AgPd4La2Sb3 [#115], neutral Sb vacancy (5-fold site), 30-site supercell by HISS -> electronic DOS in a window of about ±0.4 eV centered on the Fermi energy 0.329 states/eV per atom